DFT results

With CHGNet 0.3.0 (machine-learned potential), we obtain for VIrO4 [Cmmm] (remark: without LO-TO splitting) a highest zone-center phonon of 596 cm⁻¹.
Calculations on Cu2InBTe2Se2 [P1] with HISS yield a calculated band gap of 2.07 eV.
With GGA-PBEsol, we obtain for PbZn3TeSe3 [Pm] a hole mass (harmonic mean over directions) of 0.797 m_e, a shear modulus (Hill average) of 12.49 GPa, a Young's modulus (Hill average) of 34.06 GPa, a Poisson's ratio (Hill average) of 0.364 and a longitudinal speed of sound in a polycrystal of 3.098 km/s.
With SG4, we obtain for V2ZnN [P6_3/mmc] a volume of 11.4 Å³ per atom.